Computed values

tetragonal SrIrPdGa2 (P4/nmm) by r²SCAN -> lattice parameter a 4.374 Å, lattice parameter c 10.16 Å, theoretical density 8.983 g/cc, average nearest-neighbor distance 2.677 Å, smallest interatomic separation 2.486 Å
hexagonal molybdenum mononitride (P63/mmc) by GGA-PBEsol -> lattice parameter a 2.832 Å, lattice parameter c 11.30 Å
CaGa4O7 (C2/c), Mo substituting for Ga (site 2 of 2), 1 in 16 by HSE -> lattice parameter a 13.18 Å, cell parameter along the b axis 9.125 Å, lattice parameter c 5.684 Å, avg. dopant–NN distance (4 neighbors) 1.961 Å, change in average atomic volume 1.105 %
monoclinic Bi2Si2O7 (C2/m), Ge replacing Si (Ge_Si), substitution level 1/6 by r²SCAN -> lattice parameter a 7.129 Å, cell parameter along the b axis 9.264 Å, lattice parameter c 4.748 Å, avg. dopant–NN distance (4 neighbors) 1.746 Å, change in average atomic volume 1.169 %
trigonal Ta3CrAl2C2 (P3m1) by r²SCAN -> lattice parameter a 3.036 Å, lattice parameter c 13.52 Å
rhombohedral RhPt3Al4 (R3), Pd replacing Pt (Pd_Pt), substitution level 1/12 by r²SCAN -> lattice parameter a 6.869 Å, lattice parameter c 8.408 Å, avg. dopant–NN distance (13 neighbors) 2.781 Å, change in average atomic volume -0.060 %
ε-tricobalt nitride, As replacing Co (As_Co), substitution level 1/18 by r²SCAN (remark: doubtful) -> lattice parameter a 4.695 Å, lattice parameter c 4.160 Å, avg. dopant–NN distance (2 neighbors) 2.220 Å, change in average atomic volume 5.066 %
Pt5Sn (Cmmm) by r²SCAN -> lattice parameter a 4.025 Å, cell parameter along the b axis 11.88 Å, lattice parameter c 4.002 Å, theoretical density 18.98 g/cc, average nearest-neighbor distance 2.796 Å, smallest interatomic separation 2.795 Å
orthorhombic MnBiO4 (Cmmm) by r²SCAN -> lattice parameter a 6.616 Å, cell parameter along the b axis 6.645 Å, lattice parameter c 3.265 Å, theoretical density 7.587 g/cc, average nearest-neighbor distance 1.975 Å, smallest interatomic separation 1.893 Å
C40 tantalum disilicide, Sb replacing Ta (Sb_Ta), 16.7% Sb substitution by r²SCAN -> lattice parameter a 4.834 Å, lattice parameter c 6.782 Å, avg. dopant–NN distance (10 neighbors) 2.842 Å, change in average atomic volume 5.456 %
AlB2-type VB2 (P6/mmm), Gd substituting for V, 1 in 8 by GGA-PBEsol -> lattice parameter a 3.017 Å, lattice parameter c 3.110 Å, avg. dopant–NN distance (12 neighbors) 2.410 Å, change in average atomic volume 6.615 %
tetragonal TiPt2Cu (P4/mmm) by r²SCAN -> lattice parameter a 3.242 Å, lattice parameter c 5.511 Å
rhombohedral In4Ga2AlP7 (R3m), Hg replacing In (Hg_In) (site 3 of 4), substitution level 1/12 by r²SCAN -> lattice parameter a 4.032 Å, lattice parameter c 69.61 Å, avg. dopant–NN distance (4 neighbors) 2.513 Å, change in average atomic volume -0.224 %
triclinic Zr7C2N5 (P-1) by r²SCAN -> lattice parameter a 3.269 Å, cell parameter along the b axis 5.665 Å, lattice parameter c 9.804 Å
tetragonal tungsten digermanide (I4/mmm), Ru replacing W (Ru_W), substitution level 1/9 by r²SCAN -> lattice parameter a 3.318 Å, lattice parameter c 8.196 Å, avg. dopant–NN distance (10 neighbors) 2.720 Å, change in average atomic volume -0.198 %
In2S5 (Cc) by r²SCAN -> lattice parameter a 4.026 Å, cell parameter along the b axis 15.26 Å, lattice parameter c 11.20 Å
YSc2Rh3 (P4/mmm) by r²SCAN -> lattice parameter a 3.253 Å, lattice parameter c 9.996 Å
Y5Si3 (P63/mcm), Rh substituting for Si, 1 in 12 by r²SCAN -> lattice parameter a 8.433 Å, lattice parameter c 6.397 Å, avg. dopant–NN distance (11 neighbors) 3.170 Å, change in average atomic volume -0.255 %
monoclinic Ti3C2O (C2/m), Sn replacing Ti (Sn_Ti) (site 1 of 2), substitution level 1/18 by r²SCAN -> lattice parameter a 5.305 Å, cell parameter along the b axis 9.194 Å, lattice parameter c 5.322 Å, avg. dopant–NN distance (6 neighbors) 2.213 Å, change in average atomic volume 1.875 %
tetragonal dicobalt boride (I4/mcm), Mo replacing Co (Mo_Co), substitution level 1/16 by GGA-PBEsol -> lattice parameter a 4.951 Å, lattice parameter c 4.216 Å, avg. dopant–NN distance (15 neighbors) 2.492 Å, change in average atomic volume 2.745 %
tetragonal AgSb3Te4 (I4/mmm) by r²SCAN -> lattice parameter a 6.239 Å, lattice parameter c 12.26 Å, theoretical density 6.844 g/cc, average nearest-neighbor distance 3.056 Å, mean bond length at the Sb site for 6-fold coordination 3.106 Å
tetragonal CaRu2Zn2B (P4/mmm) by r²SCAN -> lattice parameter a 4.187 Å, lattice parameter c 5.397 Å
trigonal Ga6P5As (P31m) by HSE -> lattice parameter a 6.717 Å, lattice parameter c 6.387 Å, theoretical density 4.313 g/cc, average nearest-neighbor distance 2.372 Å, smallest interatomic separation 2.357 Å
Rh3Pt5 (I4/mmm), Zn substituting for Pt (next to 8 Pt and 4 Rh), 5% Zn by r²SCAN -> lattice parameter a 5.495 Å, lattice parameter c 7.755 Å, avg. dopant–NN distance (12 neighbors) 2.716 Å, change in average atomic volume -0.451 %
triclinic Ge8S3SeTe4 (P1), Al replacing Ge (Al_Ge) (site 2 of 8), substitution level 1/16 by GGA-PBEsol -> lattice parameter a 3.984 Å, cell parameter along the b axis 8.998 Å, lattice parameter c 10.77 Å, avg. dopant–NN distance (6 neighbors) 2.829 Å, change in average atomic volume -2.400 %
rhombohedral La4Te3S (R-3m), Y replacing La (Y_La) (next to 6 Te), substitution level 1/16 by r²SCAN -> lattice parameter a 4.433 Å, lattice parameter c 44.61 Å, avg. dopant–NN distance (6 neighbors) 3.122 Å, change in average atomic volume -0.918 %
tetragonal Sc4ZrPd5 (P4/mmm), Mg replacing Sc (Mg_Sc) (site 2 of 2), 25% Mg substitution by r²SCAN -> lattice parameter a 3.214 Å, lattice parameter c 17.00 Å, avg. dopant–NN distance (8 neighbors) 2.794 Å, change in average atomic volume -2.576 %
monoclinic Pb2SnS2Se (Pm) by r²SCAN -> lattice parameter a 5.986 Å, cell parameter along the b axis 6.017 Å, lattice parameter c 9.529 Å
rock-salt SnTe (Fm-3m), I substituting for Te, 1 in 16 by r²SCAN -> lattice parameter a 6.395 Å, avg. dopant–NN distance (6 neighbors) 3.323 Å, change in average atomic volume 1.173 %
monoclinic BaYBSe4 (P21/m), Sr replacing Ba (Sr_Ba), substitution level 1/8 by r²SCAN -> lattice parameter a 6.478 Å, cell parameter along the b axis 6.710 Å, lattice parameter c 8.576 Å, avg. dopant–NN distance (8 neighbors) 3.303 Å, change in average atomic volume -0.568 %
TiMoSn (I4/mmm) by r²SCAN -> lattice parameter a 3.168 Å, lattice parameter c 22.76 Å, theoretical density 7.635 g/cc, average nearest-neighbor distance 2.779 Å, smallest interatomic separation 2.689 Å
α-quartz germanium oxide, Li replacing Ge (Li_Ge), substitution level 1/9 by HSE -> lattice parameter a 5.138 Å, lattice parameter c 5.602 Å, avg. dopant–NN distance (4 neighbors) 1.884 Å, change in average atomic volume 4.094 %